Simulation summary

According to RPBE, Al diffusion along the coincidence interface of Ru(0001) with N-terminated TiN(111) (matched at 16:13 surface cells, rotated by 13.9°, TiN strained by 0.3% and 0.3%) (remark: the same calculation in r2SCAN missed its lab check; an idealized interface) has an energy of substitutional Al relative to the lowest-energy Al configuration there of 0.00 eV and an E(Al_Ru + V_Ru pair) − E(most stable Al state there) of 0.65 eV.